## amorphous InGaZnO4 of low density (5.53 g/cm³), In atom (neighbours O at 2.11, 2.14, 2.18 and 2.24 Å; H at 1.85 Å; nearest metal Zn at 2.82 Å; 1.85 Å from the defect) at an O vacancy holding one H (charge 0; as H on metal; the missing O was bonded to 2 In and 1 Ga; nearest metals In at 1.7 Å, In at 2.1 Å, Ga at 2.9 Å, Zn at 3.0 Å and Ga at 3.1 Å)
HSE06 on r2SCAN geometries results
remark: a learned potential made the glass; it may ionize in a larger cell; this form is never the stable one in HSE06
net s spin on the atom (in its PAW sphere): 0.002 electrons
net p spin on the atom (in its PAW sphere): 0.022 electrons
net d spin on the atom (in its PAW sphere): 0.013 electrons